Computed values

| Formula | Symmetry | Case | Method | Remark | Result | measured |
|---|---|---|---|---|---|---|
| Na4Br3Cl | Pm-3m | - | PBEsol | - | static dielectric constant 7.3 | - |
| wurtzite GaN | P63mc | - | r2SCAN | - | lattice constant a 3.183 Å; lattice constant c 5.184 Å; density 6.114 g/cm³; mean distance to the nearest neighbour 1.946 Å; mean distance from N to its 4 nearest neighbours 1.947 Å | a = 3.19, c = 5.18 Å (2H), density 6.15 g/cm³ (298 K) |
| Zr3WCo2Si3 | Amm2 | - | PBE | - | formation energy -0.74 eV per atom | - |
| FeB-type titanium monosilicide(001) surface | No. 62 | 5.0 Å film | PBE+D2 | - | calculated band gap 0.00 eV | bulk TiSi (Pnma): band gap 0 eV (metallic, no gap) |
| orthorhombic Co<sub>2</sub>NiSi<sub>6</sub> | No. 71 | - | PBEsol | - | volume 12.6 Å³ per atom | - |
| Ag (silver) | - | thin film exposing the (10-10) face, about 7 Å thick, with Al for the outermost Ag | PBEsol | - | mean distance to the nearest neighbour 2.717 Å; height between the outermost atoms 5.214 Å; distance from a replaced site to the nearest atom of the rest of the film 2.665 Å | - |
| rhombohedral Ba<sub>2</sub>LaSbO<sub>6</sub> | No. 148 | - | HSE06 | - | calculated widest gap near the Fermi level 5.854 eV; calculated gap between filled and empty levels 5.854 eV | - |
| β-cristobalite SiO2 | I-42d | Ge substituting for Si, 1 in 8 | HSE06@PBE | - | calculated widest gap near the Fermi level 7.163 eV; calculated gap between filled and empty levels 7.163 eV | undoped SiO2 (amorphous): band gap 8.9 eV (approximate) |
| rhombohedral ordered In<sub>0.6</sub>Ga<sub>0.4</sub>P<sub>0.4</sub>As<sub>0.6</sub>(11-20) surface | No. 160 | 4.1 Å film | r2SCAN | - | surface energy 0.53 J/m² | - |
| hexagonal NaCuAs(11-20) surface | No. 194 | 8.1 Å film | PBE | - | mean distance to the nearest neighbour 2.536 Å; distance between the film's outermost nuclei 6.433 Å; shortest distance between two atoms 2.268 Å | - |
| berndtite (tin disulfide) | No. 164 | two-dimensional structure, 1 layer | HSE06 | - | calculated band gap 2.40 eV | SnS2 (P-3m1): band gap 2.27 eV (monolayer) |
| monoclinic GaIn<sub>2</sub>P<sub>2</sub>As | No. 8 | - | PBE+D3(BJ) | - | hole mass (harmonic mean over directions) 0.083 m_e | - |
| monoclinic ZrTaS<sub>2</sub>Se<sub>2</sub> | No. 6 | two-dimensional structure, 3 layers | r²SCAN+D3(BJ) | - | mean distance to the nearest neighbour 2.529 Å; height between the outermost atoms 15.24 Å; mean spacing of the layers 6.056 Å | - |
| orthorhombic ordered W<sub>0.25</sub>Mo<sub>0.75</sub> | No. 71 | - | PBE | - | density of states within about 0.4 eV of the Fermi level 0.594 states/eV per atom | - |
| TaWSe<sub>4</sub> | - | two-dimensional structure | r2SCAN | - | work function 5.45 eV | - |
| orthorhombic ordered W<sub>0.5</sub>Mo<sub>0.5</sub>O<sub>3</sub> | No. 31 | two-dimensional structure, 1 layer | LDA | doubtful | electron affinity 6.99 eV | - |
| Y3Ru | Pnma | (010) surface, 13.6 Å film | PBEsol | - | work function 2.77 eV | - |
| Y2ScGaN4 | R3m | neutral Y vacancy (site 1 of 2), 32-atom cell, from the pure elements | r²SCAN+D3(BJ) | doubtful: it includes the strain energy of another functional's geometry | formation energy 9.55 eV | - |
| hexagonal Hf<sub>2</sub>N<sub>2</sub>S | No. 194 | F<sub>S</sub>, 1 in 6 | PBEsol | doubtful | net spin moment of the cell 0.178 μB; largest spin moment on one atom 0.022 μB | - |
| rhombohedral ordered InTe<sub>0.5</sub>Se<sub>0.5</sub> | No. 160 | two-dimensional structure, 2 layers | PBE+D3 | - | calculated band gap 0.81 eV | - |
| orthorhombic Si<sub>2</sub>N<sub>2</sub>O (disilicon dinitride oxide) | No. 36 | F<sub>O</sub>, 1 in 6 | LDA | doubtful: it includes the strain energy of another functional's geometry | substitution energy 4.00 eV | - |
| L12 AlCu<sub>3</sub>(111) surface | - | 8.5 Å film | LDA | doubtful: it includes the strain energy of another functional's geometry | surface energy 1.68 J/m² | - |
| NaLiTaNbO6 | R3 | - | SevenNet-0 (machine-learned potential) | - | bulk modulus 92 GPa | - |
| monoclinic ordered AlP<sub>0.2</sub>As<sub>0.8</sub>(010) surface | No. 8 | 8.0 Å film | PBE | doubtful: it includes the strain energy of another functional's geometry | surface energy 0.73 J/m² | - |